{"formula": "β-Ga2O3", "sg": "C2/m", "case": "vacancy of Ga next to interstitial H, charge -1, spin 1/2, on the Ga site with 4 O at a mean 1.84 Å, about Cs symmetry, nucleus: Ga with 4 O at 1.83 to 1.87 Å, 3.24 Å from the atom with the most spin, mean of 2 alike", "xc": "DD-PBE0 on HSE06 geometries", "remark": "the isotropic part lacks core polarization", "isotropic ⁶⁹Ga hyperfine coupling a [MHz]": -3.02, "axial ⁶⁹Ga hyperfine coupling b (A∥ = a + 2b) [MHz]": 0.42}
{"formula": "wurtzite gallium mononitride", "sg": "P6_3mc", "case": "cobalt atom occupying a gallium lattice site (CoGa), charge -1, spin 3/2, about C3v symmetry, nucleus: Ga with 4 N at 1.91 to 1.97 Å, 3.17 Å from the atom with the most spin, mean of 3 alike", "xc": "DFT-HSE06", "remark": "the isotropic part lacks core polarization", "isotropic ⁶⁹Ga hyperfine coupling a [MHz]": 3.25, "axial ⁶⁹Ga hyperfine coupling b (A∥ = a + 2b) [MHz]": 0.62}
{"formula": "indium gallium zinc oxide", "sg": "P2/m", "case": "chromium atom occupying a gallium lattice site (CrGa), Ga and Zn ordered in rows, charge +1, spin 1, about Cs symmetry, nucleus: Ga with 4 O at 1.87 to 1.88 Å, 3.18 Å from the atom with the most spin", "xc": "DD-PBE0 on HSE06 geometries", "remark": "the isotropic part lacks core polarization", "isotropic ⁶⁹Ga hyperfine coupling a [MHz]": 18.5, "axial ⁶⁹Ga hyperfine coupling b (A∥ = a + 2b) [MHz]": 1.25}